First-principles data

TaPt3 in I4/mmm; MACE-MPA-0 (machine-learned potential); elastic stiffness constant C44: 130.2 GPa; Poisson's ratio (Voigt–Reuss–Hill average): 0.335; polycrystalline longitudinal elastic wave velocity v_l: 4.622 km s⁻¹; speed of sound (shear waves, polycrystal): 2.301 km s⁻¹; θ_D^el: 305.9 K
monoclinic Au2In2Sc3Zn2 in Cm, on the lattice of Sc3Au2Al2Zn2; HSE06 hybrid DFT; calculated energy gap: 0.0 eV
orthorhombic GaSe in Pnnm; HSE06 hybrid DFT; strong optical absorption onset E_onset at 10 μm⁻¹: 2.462 eV; 589 nm reflectivity: 35.54 %; real part of the complex refractive index at 589 nm: 3.952; extinction coefficient at 589 nm: 0.006; real part of the complex refractive index at 193 nm: 1.804; extinction coefficient at 193 nm: 2.530; vs measured: GaSe (phase not stated): refractive index = 2.75 (single crystal, at 1547 nm)
trigonal Mg2SeSn2Te3 in P3m1; vdW-DF-C09 (remark: doubtful: it includes the strain energy of another functional's geometry); formation energy: -0.4 eV atom⁻¹
orthorhombic CdHgSeTe in Pmm2; PET-OMat-S (machine-learned potential); V/N: 33 A^3/atom
orthorhombic IrNi5 in Cmmm; GGA-PBEsol; V/N: 11 A^3/atom
SiN2 in Pa-3, -1.2% uniaxial strain along [001]; mBEEF (remark: doubtful); directionally averaged hole effective mass (harmonic mean): 0.721 m₀
cubic CoNiSn in F-43m; RPA@PBEsol (remark: not the ground state; doubtful: it includes the strain energy of another functional's geometry); formation energy: 0.1 eV atom⁻¹
Cs2BaPb2Te4 in C2/m; GGA-PBEsol; electron band mass: 0.25 m₀
monoclinic BaCl2HgO2Pb in Cm; HSE06 hybrid DFT; θ_D^el: 166.0 K
orthorhombic CuIrMoW in Pmm2, at 5 GPa; GGA-PBEsol; V/N: 14 A^3/atom
tetragonal Al4CoRh2 in P4/mmm; r2SCAN-L; density of states within about 0.2 eV of the Fermi energy: 0.471 states/eV per atom
cubic CoIrMnPb in F-43m, on the lattice of MnIrCoGe; MS0; net magnetic moment μ: 1.3 μB/atom
UCo2Si2 in Fmmm, +3% biaxial strain in the (001) plane; GGA-PBEsol; V/N: 14 A^3/atom
Ag2Te2Se in C2/m, -4.5% biaxial strain in the (001) plane, other dimensions held; r2SCAN meta-GGA; calculated energy gap: 0.0 eV
orthorhombic NiSbV in Pnma, on the lattice of VNiAs; PBEsol+DMFT; calculated energy gap: 0.0 eV
tetragonal CaO6RuSr2 in I4/m; DFT-LDA; formation energy: -2.5 eV atom⁻¹
rhombohedral F6MoRa in R-3m, +1% biaxial strain in the (11-20) plane; GGA-PBEsol; calculated energy gap: 0.0 eV
trigonal Cl6GeMn2 in P-31m; rev-vdW-DF2; arithmetic mean of the Voigt and Reuss shear moduli: 11.47 GPa; VRH-averaged elastic modulus E: 29.49 GPa; elastic stiffness constant C11: 60.53 GPa; elastic stiffness constant C12: 20.01 GPa; elastic stiffness constant C13: 10.83 GPa; elastic stiffness constant C33: 24.96 GPa
orthorhombic Cd3STe2 in Imm2; GGA-PBEsol; formation energy: -0.4 eV atom⁻¹
orthorhombic Al7Co5 in Amm2; MACE-MPA-0 (machine-learned potential); formation energy: -0.3 eV atom⁻¹
Lu2ScNbO7 in Cm; MACE-MPA-0 (machine-learned potential); incompressibility: 110 GPa
monoclinic Co6PdPtTi8 in P2/m; r2SCAN meta-GGA; incompressibility: 164 GPa
triclinic C7H6IN3O4S2 in P1; HSE06+D3(BJ); calculated energy gap: 4.3 eV